{"compound": "Hg2SnF8", "space_group": "C2/m, no. 12", "method": "r2SCAN shifted to the HSE06 gap", "onset of direct absorption at 1 per μm [eV]": 4.05, "theoretical onset above band gap [eV]": 0.67, "onset of direct absorption at 10 per μm [eV]": 5.37, "direct absorption at 589 nm [per μm]": 0.00, "efficiency of an ideal solar cell 0.5 μm thick by direct absorption [%]": 0.1}
{"compound": "C12H12Cl2N4O4Pd", "space_group": "Cc", "method": "r2SCAN+rVV10 shifted to the HSE06 gap", "onset of direct absorption at 1 per μm [eV]": 3.26, "theoretical onset above band gap [eV]": 0.09, "onset of direct absorption at 10 per μm [eV]": 3.61, "direct absorption at 589 nm [per μm]": 0.00, "efficiency of an ideal solar cell 0.5 μm thick by direct absorption [%]": 2.5}
{"compound": "Na2TcBr6", "space_group": "P21/c", "method": "r2SCAN+rVV10 shifted to the HSE06 gap", "onset of direct absorption at 1 per μm [eV]": 2.86, "theoretical onset above band gap [eV]": 0.14, "onset of direct absorption at 10 per μm [eV]": 2.98, "direct absorption at 589 nm [per μm]": 0.00, "efficiency of an ideal solar cell 0.5 μm thick by direct absorption [%]": 6.1}
{"compound": "ZnCrTi(PO4)3", "space_group": "R3c", "method": "r2SCAN+U shifted to the HSE06 gap", "onset of direct absorption at 1 per μm [eV]": 3.92, "theoretical onset above band gap [eV]": 0.13, "onset of direct absorption at 10 per μm [eV]": 4.38, "direct absorption at 589 nm [per μm]": 0.00, "efficiency of an ideal solar cell 0.5 μm thick by direct absorption [%]": 0.1}